Calculated properties

| formula | space group | system | theory | remark | result |
|---|---|---|---|---|---|
| gas-phase reaction Al(OEt)3 + H2S → Al(OEt)2(SH) + EtOH | - | - | r²SCAN-D4//PBE0-D3(BJ) | not checked against measurements; the saddle lies below the separated products; the reactants first form a complex; the barrier from the reactants' complex may be much higher | one-step barrier height in enthalpy at 298 K with respect to the free reactants -39.6 kJ mol⁻¹ |
| amorphous Ga-Zn oxide (Ga:Zn = 1:1) | - | O atom (of those within 4 Å) whose 1s level changes most at interstitial H (charge -1) | LAK ΔSCF on r²SCAN geometries | not checked against measurements; a learned potential made the glass; without the cell's charged background, about 0.2 eV higher per unit of positive charge; some sites include a lasting rearrangement of the glass; most sites probably have a lower form | O 1s core-level shift (CLS) averaged over 8 sites and referenced to the mean O binding energy in the defect-free film -0.27 eV; ΔBE(O 1s) relative to the O mean in the defect-free film (min of 8 sites) -0.90 eV; shift in O 1s core-electron binding energy (ΔCEBE) from the O average of the film without defects, maximum of 8 sites 0.25 eV |
| tin on the Al sublattice at the Σ3 (112)[1-10] symmetric tilt grain boundary in NiAl with the CsCl structure | - | solute coverage 1.24 atoms/nm² | r2SCAN | - | minimum Sn-Ni distance 2.54 Å; minimum Sn-Al distance 2.96 Å; grain boundary expansion relative to the clean boundary, measured along the boundary normal 0.05 Å |
| TaN | P-62m | interstitial F, most stable site, F next to 4 Ta and 6 N, F taken from HF with release of H2 | RPBE on rescaled r²SCAN geometries | not checked against measurements | solution energy E_sol excluding zero-point energy 2.33 eV; solution energy E_sol with r²SCAN ZPE 2.32 eV |